DFT results

crystal  space group  theory  depth of a free layer's highest filled level below the vacuum's [eV]  step in the vacuum level across a free layer [eV]  theoretical excess of a free layer's band gap over the crystal's [eV]  net moment of a free layer [μB per nm²]  exfoliation energy [meV/Å²]
BiIn  P4/nmm  r²SCAN+rVV10  4.22  0.00  0.00  0  33.1